Calculated properties

According to r2SCAN, Ba₈Al₁₀O₅(BO₃)₁₂ (space group P1̄) has a nearest-neighbour B–O distance of 1.34 Å, a nearest-neighbour Al–O distance of 1.72 Å and a nearest-neighbour Ba–O distance of 2.68 Å.